crystal, symmetry, case, theory, remark, result
GdFeO3-type BiRhO3, -, "Bi monovacancy (V_Bi), at the allowed chemical potentials that minimize its formation energy", r2SCAN with HSE06 band edges, further charges may be stable, defect formation energy of the -2 charge state for EF at the valence band edge 4.71 eV; defect formation energy of the -3 charge state for EF at the valence band edge 4.80 eV
Zr2Pt2GaSb, "I-42d, no. 122", substitutional N impurity at the Sb site (N_Sb), DD-RSH-CAM, -, (0/-) CTL above the VBM 0.70 eV; (0/-) CTL below the CBM 0.52 eV; (-/2-) CTL above the VBM 0.98 eV; (-/2-) CTL below the CBM 0.24 eV; (2-/3-) CTL above the VBM 1.06 eV; (2-/3-) CTL below the CBM 0.16 eV
KDyS2, "R-3m, no. 166", "substitutional Ba impurity at the K site (Ba_K), at the allowed chemical potentials that minimize its formation energy", r2SCAN+rVV10 with HSE06 band edges, -, defect formation energy of the +1 charge state for EF at the valence band edge -2.60 eV; defect formation energy of the 0 charge state for EF at the valence band edge 0.55 eV
GaN, -, Ca–Ca complex (Ca_Ga–Ca_Ga), r²SCAN, -, metastable (0/-) CTL above the VBM 0.18 eV
BaGe0.625Si0.375O3, "P212121, no. 19", randomly mixed alloy, HSE06, -, calculated VBM–CBM gap 5.66 eV
BaZn2O3, "Immm, no. 71", antisite Zn on the Ba sublattice (Zn_Ba), HSE06, further charges may be stable, (0/2-) CTL above the VBM 2.72 eV; (0/2-) CTL below the CBM 0.43 eV
Ba3Y2Cu2PtO10, C2/m, "(100) surface, ending in YO2 over O, from the bulk band edges", HSE06, -, valence band maximum below the vacuum level 4.47 eV
Ti2W5, "R-3m, no. 166", "(0001) face, Ti termination above W", r²SCAN, -, vacuum work function 3.37 eV